Calculated properties

- Y2Sc2CSb2 [I4/mmm]: DFT (r2SCAN) density of electronic states g(E) within roughly 0.2 eV on either side of the Fermi level 0.904 states/eV per atom
- RbBeAs [P-6m2]: DFT (r2SCAN) (remark: doubtful) reciprocal of the direction-averaged inverse hole effective mass 0.372 m_0
- YAgNiB2C [I-4m2]: DFT (PBEsol) lowest q = 0 optical phonon frequency ν_opt (minus sign if imaginary) 112.8 cm⁻¹, basal-plane resistivity due to electron-phonon scattering at 300 K 33.22 μΩ cm, ρ_c (phonon-limited, 300 K) 43.65 μΩ cm, electron-phonon coupling parameter 0.759, average distance an electron travels between collisions at 300 K 3.415 nm
- CaLa4Mg5 [P2/m]: DFT (PBEsol) ρ 4.058 g/cm3, average nearest-neighbour interatomic distance 3.295 Å, a 5.986 Å, lattice parameter b 3.498 Å, unit-cell parameter c 14.15 Å, conventional unit cell angle β 97.91 degrees
- Cd4SSeTe2 [R-3m], at 1.5 GPa: SCAN density of electronic states g(E) within roughly 0.2 eV on either side of the Fermi level 0.235 states/eV per atom
- antiperovskite Ca3OSn: hybrid DFT (HSE06) (remark: doubtful: it includes the strain energy of another functional's geometry) formation energy -1.7 eV/atom
- CuGaRh2 [Fm-3m]: TM density of electronic states g(E) within roughly 0.2 eV on either side of the Fermi level 0.963 states/eV per atom, average Fermi velocity 3.579 10⁵ m/s
- AsGeNa [P6_3mc]: hybrid DFT (HSE06) average volume per atom 24 Å3/atom